Crystal & Space group & Case & Functional & Remark & Result \\
\hline
non-crystalline In–Ga–Zn oxide with [In]:[Ga]:[Zn] = 5:1:6 & - & O atom (bonded to 3 In and 1 Zn at 1.98 to 2.30 Å), defect-free, melt-quenched sample 6 & HSE06 on r2SCAN geometries & such values missed their lab check; a learned potential made the glass; the sign means little, as η is near 1 & nuclear quadrupole coupling constant C_Q of ¹⁷O -1.66 MHz \\
interstitial Li in amorphous Ni60Nb40 & - & relaxation started from the biggest holes in the network, averaged over sites & r²SCAN & a learned potential made the glass & QB(Li), relaxed site 0.80 e; VB(Li), relaxed site 2.6 Å³; Li magnetic moment at the energy minimum 0 Bohr magnetons; distance from Li to its nearest neighbor at rest 2.20 Å \\
amorphous InGaZnO4 (cooled at 3 K/ps) & - & O atom (bonded to 2 In and 1 Zn; to 3 In and 1 Zn without the defect; 3.69 Å from the defect) at an O vacancy holding one H (charge -1; as H on metal; the missing O was bonded to 2 In and 2 Zn; nearest metals In at 1.7 Å, Zn at 1.9 Å, In at 2.1 Å, Zn at 2.4 Å and Ga at 3.4 Å) & LAK on r2SCAN geometries & such values missed their lab check; a learned potential made the glass; it may ionize in a larger cell; metals trap two of the electrons, and in HSE06 such forms are almost never as stable as charge +1 & nuclear quadrupole coupling constant C_Q of ¹⁷O 4.36 MHz \\
single Co adatom on the Cu_0.75Sn_0.25 top layer of Cu(111) & - & - & GGA-PBEsol & the same calculation in r2SCAN+rVV10 missed its lab check on metal adatoms; the added element's arrangement is assumed & ΔE_ads from the free atom (negative = exothermic) -3.560 eV \\
V2N & P-31m & one F atom captured by the V monovacancy & RPBE on rescaled r2SCAN geometries & not checked against measurements & common logarithm of the vacancy content per matrix atom that puts half of the F in F–vacancy complexes at 100 °C -28.0; common logarithm of the vacancy content per matrix atom that puts half of the F in F–vacancy complexes at 400 °C -15.9; common logarithm of the vacancy content per matrix atom that puts half of the F in F–vacancy complexes at 800 °C -10.2 \\
clean GaN(10-10) surface with an adsorbed Co_3 cluster & - & lowest-energy isomer identified, without surface reaction & r2SCAN+rVV10 & this method missed its lab check; the intact adatom is only metastable; a much lower form may have been missed & energy gain per atom on clustering of isolated adatoms (positive if clustering is favourable) 0.56 eV; adatom detachment energy (one atom, final state an isolated adatom) 0.80 eV \\
antimony-doped 2H-MoS2 (P63/mmc) at a doping concentration of 2.3×10²¹ cm⁻³ (6.25% of S sites) & - & non-SOC calculation, bulk layered phase, ordered array of charge-neutral dopants, undoped lattice constants from r2SCAN+rVV10 & TASK on r2SCAN+rVV10 geometries & not checked against measurements; its carriers are neither clearly free nor bound & change in energy on doping of the lowest minority-spin level arising from the splitting of the conduction band edge -0.021 eV; weight of the conduction band minimum (CBM) state in its lowest split level, minority spin 54 %; ΔE on doping, 2nd-lowest split CBM level (minority spin) 0.026 eV; minority-spin spectral weight of the second-lowest level of the split conduction band edge 18 %; minority-spin shift of the third-lowest conduction-band-edge sublevel upon doping 0.091 eV; SW of the third-lowest conduction-band-edge sublevel, minority spin 15 % \\
amorphous In-Ga oxide (In:Ga = 1:2) & - & In atom (bonded to 5 O; 3.91 Å from the defect) at an O vacancy (charge +2; the missing O was bonded to 1 In and 2 Ga; nearest metals Ga at 1.8 Å, In at 2.1 Å, Ga at 2.6 Å, Ga at 3.2 Å and In at 3.3 Å) & r²SCAN & such values missed their lab check, which had only other elements; a learned potential made the glass; includes a lasting rearrangement of the glass & QCC C_Q for In-115 -149 MHz; ηQ 0.46 \\